CH2CHCH/Rh(100) adsorption system by rev-vdW-DF2 → nearest-neighbour C_ads–Rh_surf distance 2.01 Å, nearest-neighbour H_ads–Rh_surf distance 1.90 Å, maximum C–H bond distance in the adsorbate 1.15 Å, maximum C–C bond distance in the adsorbate 1.45 Å
CO adsorbed on Al/Rh-terminated RhAl(110) precovered with 5.9 Al(CH3) per nm², 1.01 nm² cell by rev-vdW-DF2 (remark: the layer rearranges into a higher form than its reference, and a lower one may exist) → nearest-neighbour C_ads–Rh_surf distance 1.86 Å, carbon–oxygen bond length in the adsorbate 1.16 Å